Compound, System, Functional, Remark, Result
α-cristobalite SiO2(101) surface with 4.9 single silanol groups per nm², "cell's unreacted O-H bonds (3, held in place) around the step O-H* + SiPh(OMe)3 → O-SiPh(OMe)2* + MeOH, in-plane cell area of 1.6 nm²", PBEsol Born charges, "not checked against measurements; the product may have lower forms; rough, from few k-points", "summed infrared intensity of their stretches (after the step, field normal to the surface) 29 km/mol"
otherwise H-covered Ge(110), "cell's unreacted Ge-H bonds (9, held in place) around the step SiH2Cl2(g) → SiHCl2* + H* (at two bonded surface atoms (bare Ge and bare Ge)), 1.4 nm² cell", PBEsol Born charges, "not checked against measurements; rough, from few k-points", "summed infrared intensity of their stretches (before the step, field normal to the surface) 135 km/mol"
otherwise H-passivated (110) surface of Si, "cell's unreacted Si-H bonds (9, held in place) around the step Si2H5* → SiH* + SiH4(g) (at two bonded surface atoms (Si-Si2H5 and Si-H)), in-plane cell area of 1.3 nm²", PBEsol Born charges, "not checked against measurements; rough, from few k-points", "summed infrared intensity of their stretches (before the step, field normal to the surface) 51 km/mol"
(0001) surface of β-Si3N4 bearing 6.0 NH2 and 6.0 NH per square nanometer, "cell's unreacted N-H bonds (16, held in place) around the step N-H* + Hf(NMe2)4 → N-Hf(NMe2)3* + HNMe2, in-plane cell area of 1.5 nm²", PBEsol Born charges, "not checked against measurements; the product may have lower forms; rough, from few k-points", "summed infrared intensity of their stretches (after the step, field normal to the surface) 151 km/mol"